amorphous InGaZnO$_{4}$, Ga atom (bonded to 4 O; 3.43 Å from the defect) at an O vacancy (charge 0; the missing O was bonded to 1 In, 1 Ga and 2 Zn; nearest metals Ga at 1.7 Å, Zn at 1.8 Å, Zn at 2.3 Å, In at 2.4 Å and Zn at 3.2 Å) by HSE06 on r2SCAN geometries (remark: such values missed their lab check; a learned potential made the glass) → NQCC C_Q for Ga-71 7.7 MHz